Simulation summary

- gaseous Zr(NMe2)2(OH)2, name: bis(dimethylamido)dihydroxozirconium: ωB97M-V//ωB97X-D3(BJ) (remark: not checked against measurements) first vertical ionization energy 7.75 eV, adiabatic ionisation energy 7.05 eV
- gaseous MoMeF5, name: pentafluoro(methyl)molybdenum: CCSD(T)//ωB97X-D3(BJ) (remark: not checked against measurements) first vertical ionization energy 11.95 eV, ionization energy (adiabatic, cation rearranged) 8.53 eV, vertical first electron affinity 3.02 eV, adiabatic electron affinity (EA_a) 3.63 eV
- gaseous ZrCpF2, name: (cyclopentadienyl)difluorozirconium: r2SCAN-D4//ωB97X-D3(BJ) (remark: not checked against measurements) first vertical ionization energy 6.87 eV, adiabatic ionisation energy 6.79 eV, vertical first electron affinity 0.26 eV, adiabatic electron affinity (EA_a) 0.37 eV, VDE (anion) 0.41 eV
- gaseous TaCl4(OCH2CF3), name: tetrachloro(2,2,2-trifluoroethoxo)tantalum: r2SCAN-D4//ωB97X-D3(BJ) (remark: not checked against measurements) first vertical ionization energy 10.42 eV, ionization energy (adiabatic, cation rearranged) 9.71 eV, vertical first electron affinity 1.43 eV, adiabatic electron affinity (EA_a) 2.14 eV, VDE (anion) 2.48 eV
- gaseous BrCN, name: cyanogen bromide: r2SCAN-D4//ωB97X-D3(BJ) (remark: this method's mean absolute error is over its lab check's limit) first vertical ionization energy 11.60 eV
- gaseous CdI2, name: cadmium diiodide: CCSD(T)//ωB97X-D3(BJ) first vertical ionization energy 9.51 eV
- gaseous ScOBr, name: bromooxoscandium: CCSD(T)//ωB97X-D3(BJ) (remark: not checked against measurements) first vertical ionization energy 10.16 eV, adiabatic ionisation energy 9.56 eV, vertical first electron affinity 1.31 eV, adiabatic electron affinity (EA_a) 1.45 eV, VDE (anion) 1.49 eV
- gaseous i-C3F7I, name: heptafluoro-2-iodopropane: B2GP-PLYP-D3(BJ)//ωB97X-D3(BJ) first vertical ionization energy 10.39 eV, adiabatic ionisation energy 10.20 eV
- gaseous c-C4F6, name: hexafluorocyclobutene: B2GP-PLYP-D3(BJ)//ωB97X-D3(BJ) first vertical ionization energy 11.65 eV, adiabatic ionisation energy 11.08 eV, adiabatic electron affinity (EA_a) 0.58 eV
- gaseous InEt2Cl, name: chlorodiethylindium: r2SCAN-D4//ωB97X-D3(BJ) (remark: not checked against measurements) first vertical ionization energy 8.63 eV, adiabatic ionisation energy 8.02 eV, adiabatic electron affinity (EA_a) 0.95 eV, VDE (anion) 1.76 eV
- gaseous SnMe(vinyl), name: methyl(vinyl)tin: ωB97M-V//ωB97X-D3(BJ) (remark: not checked against measurements) first vertical ionization energy 8.04 eV, adiabatic ionisation energy 7.69 eV, vertical first electron affinity 0.73 eV, adiabatic electron affinity (EA_a) 0.86 eV, VDE (anion) 0.90 eV
- gaseous SnH2(OH2), name: aquadihydridotin: ωB97M-V//ωB97X-D3(BJ) (remark: not checked against measurements) first vertical ionization energy 8.24 eV, first adiabatic ionization energy (cation fragmented but still loosely held together) 7.10 eV, vertical first electron affinity 0.05 eV, adiabatic electron affinity (optimised anion fragmented but still loosely held together) 1.07 eV, vertical detachment energy (VDE) of the anion as a loosely bound fragment complex 1.55 eV